monoclinic S (space group C2/c) (P = 1.5 GPa) was studied in LC-ωPBE, where its calculated band gap equals 7.46 eV. In the lab, S (Fddd) at ambient pressure shows a band gap of 2.6 eV (300 K).
Within PBEsol0, trigonal Mg3Se5TeZn3 (space group P3m1) is found to have a calculated band gap of 2.34 eV.